According to r2SCAN, Pa2CoAl3 (space group P6_3/mmc, #194) has a volume per atom of 18.2 Å3/atom. According to r²SCAN+rVV10, Mn2GeSe5 (space group P2_1/m, #11) has a volume per atom of 21.9 Å3/atom. At the r2SCAN level, Sn2GeSi (space group I-42d, #122) shows a magnetic moment per atom of 0.00 μB/atom. According to r2SCAN, Al2Hf3N5 (space group I4/mmm, #139) has a calculated density of 10.32 g/cm³, a ΔE vs. competing phases of 305 meV per atom, an atomisation energy per atom of 6.52 eV atom⁻¹ and a DOS at the Fermi level of 0.14 per eV per atom.